Computed values

Crystal & Space group & System & lab value & Theory & Remark & Formation energy [eV atom⁻¹] \\
\hline
Ti2SiGe & Pmmm, no. 47 & - & - & LDA & - & -0.6 \\
Sn3STe2 & P3m1, no. 156 & P3m1 atomic arrangement with 17% mixed pairs & - & LDA & - & -0.4 \\
VW3 & Cmmm, no. 65 & - & - & r2SCAN+SOC & - & -0.1 \\
cubic perovskite BaPbO3 & - & - & - & GGA-PBEsol & - & -1.8 \\
Hf5C2N3 & C2/m, no. 12 & - & - & MACE-MPA-0 (machine-learned potential) & - & -1.6 \\
TiTaO4 & I4_1md, no. 109 & - & - & GGA-PBEsol & doubtful: it includes the strain energy of another functional's geometry & -2.9 \\
NaCrTe2 & R-3m, no. 166 & - & - & SevenNet-0 (machine-learned potential) & - & -0.6 \\
cubic LaH2 & - & - & formation enthalpy -190 kJ/mol & rSCAN & - & -0.7 \\
LaYO3 & R3c, no. 161 & - & - & GGA-PBE & doubtful: it includes the strain energy of another functional's geometry & -3.5 \\
Au3Cu3Bi2 & Amm2, no. 38 & - & - & PET-OMAD-S (machine-learned potential) & - & 0.1 \\
Sc2InAlO6 & P-6m2, no. 187 & - & - & MACE-MPA-0+D3(BJ) (machine-learned potential) & - & -3.0 \\
SiGe5P8 & Pm, no. 6 & - & - & AM05 & doubtful: it includes the strain energy of another functional's geometry & 0.2 \\
PbB2SnO6 & R-3 & - & - & GGA-PBEsol & - & -2.0 \\
V3Pt & Pm-3n, no. 223 & - & - & LAK & - & -0.5 \\
Pb2ZrTiO6 & I4mm, no. 107 & - & - & GGA-PBE & - & -2.4 \\
Fe2PtNi & R-3m, no. 166 & - & - & SevenNet-0 (machine-learned potential) & - & 0.0 \\
CsNaH2O2 & Pm, no. 6 & - & - & MACE-MPA-0 (machine-learned potential) & doubtful: it relaxed to a cell whose proportions differ from the given one's by over 8% & -1.4 \\
CaPdCoP2 & I-4m2, no. 119 & - & - & PET-OMat-S (machine-learned potential) & - & -0.8 \\
Zr3Hg & Pm-3n & - & - & SevenNet-0 (machine-learned potential) & - & -0.1 \\
WMo3 & P4/mmm, no. 123 & - & - & PET-OMat-S (machine-learned potential) & - & 0.0 \\
Pd5ZnSe & P4/mmm, no. 123 & - & - & MACE-MPA-0 (machine-learned potential) & - & -0.3 \\
W2Se3Te & P3m1 & - & - & r2SCAN+rVV10 & doubtful: it includes the strain energy of another functional's geometry & -0.4 \\
InBP2 & R3m, no. 160 & - & - & LDA & - & 0.1 \\
Sn3Si2C3 & P3m1, no. 156 & - & - & PET-OMat-S (machine-learned potential) & - & 0.6 \\
Al2NP & P-4m2 & - & - & PBE+D3(BJ) & - & -0.8 \\
Fe6AlAsN2 & I-42m, no. 121 & - & - & GGA-PBE & - & -0.2 \\
Hf2Si4C3Ge3 & P3m1 & - & - & LAK & doubtful: it includes the strain energy of another functional's geometry & 0.3 \\
NbMnIrNi & Pmm2 & - & - & GGA-PBEsol & - & -0.2 \\
Pb2HgS2Se & P3m1, no. 156 & - & - & PET-MAD-S 1.6 (machine-learned potential) & - & -0.5 \\
Al4Se3S & P3m1 & - & - & r2SCAN+D3(BJ) & - & -0.9 \\
HgZnSeTe & Amm2, no. 38 & - & - & GGA-PBEsol & - & -0.1 \\
KLaSn2O6 & P4/mmm, no. 123 & - & - & GGA-PBEsol & - & -2.2 \\